Simulation summary

formula, space group, system, method, remark, result
Lu12Y11MoO48, Cm, -, r²SCAN, the magnetic order is undecided, net spin moment 0.01 μB per atom
Ba4Sb4S11, Pnnm, -, r2SCAN+rVV10, -, net spin moment 0.00 μB per atom
InAsSe3, R3m, neutral Se vacancy, HSE06+D3, -, net moment change per monovacancy (ΔM_vac) 0.00 μB
V4Ni2O9, Cc, -, r²SCAN, -, shear modulus of elasticity 80 GPa; E-modulus 213 GPa